Simulation summary

optB88-vdW//r²SCAN+rVV10 predicts that the reaction MoO2Cl2 → MoO2Cl* + Cl* at a full inhibitor layer of acetylacetone (enol) (bound by Hacac → C5H7O2* + ½ H2; 2.7 per nm²) on pristine Cu(111) (simulation cell cross-section 1.48 nm²) (remark: not checked against measurements; the inhibitors move aside, over an unknown barrier) has a ΔEr for forming the adsorbed products from the non-interacting reactants of -1.48 eV.
PBE0-D3(BJ) on r²SCAN+rVV10 geometries gives the reaction Si-O + HCl → Si-Cl + H-O of one molecule with one Si-O bond in carbon-bridged OSG (SiCOH) with bridging CH₂:O = 1:3 (model Si₃₂C₁₆O₄₈H₃₂) (lowest identified by screening such bonds) (remark: the same calculation in r2SCAN+rVV10 missed its lab check on reaction energies; the glass is a bond-switching model) a ΔE_rxn (vs. free molecule + empty glass, negative = favourable) of 0.00 eV.
r²SCAN+rVV10//rev-vdW-DF2 predicts that the reaction dmpd* + O* → CH3C(CH)CHC(CH2)CH3* + OH* on Ru(10-15) (dmpd: 2,4-dimethylpentadienyl) (remark: not checked against measurements) has a reaction energy with each species adsorbed separately of 0.74 eV.
optB88-vdW//rev-vdW-DF2 predicts that the reaction SiF2N(CH3)2* → SiFN(CH3)2* + F* on Si-terminated tetragonal MoSi2(112) (remark: not checked against measurements; the surface itself rearranges) has a reaction energy with each species adsorbed separately of 0.20 eV.
r²SCAN+rVV10//rev-vdW-DF2 predicts that CCCCC* → CCC* + C2* on Al-terminated γ-TiAl(110) (remark: not checked against measurements; the slab's lower magnetic state isn't used) has a reaction energy with each species adsorbed separately of 0.16 eV.
RPBE//r²SCAN+rVV10 predicts that the reaction APTES → C9H22NO3Si* + H* (by C-H scission, with the H going to the surface's N; APTES = (3-aminopropyl)triethoxysilane) on bare TiN(100) slab (simulation cell cross-section 1.16 nm²) (remark: not checked against measurements) has a ΔEr for forming the adsorbed products from the non-interacting reactants of 1.96 eV.
optB88-vdW//rev-vdW-DF2 gives Ta(CH₃O)₃(NH₃)* → Ta(CH₃O)₃* + NH₃* on the N-terminated ε-TaN(101̄1) surface (remark: this method puts whole depositions too far uphill) a reaction energy with each species adsorbed separately of -0.74 eV.
optB88-vdW//r²SCAN+rVV10 predicts that the reaction [C4H11O3Si]H* + HfCl4 → [C4H11O3Si]HfCl3* + HCl at a full inhibitor layer of butyltrihydroxysilane (bound by Si(nBu)(OH)3 → SiC4H11O3* + ½ H2; 5.4 per nm²) on pristine W(110) (simulation cell cross-section 1.48 nm²) (remark: not checked against measurements; a product has no bond to the surface, and might desorb; the separated products may be too high) has an energy of the separated products relative to the separated reactants of 0.83 eV.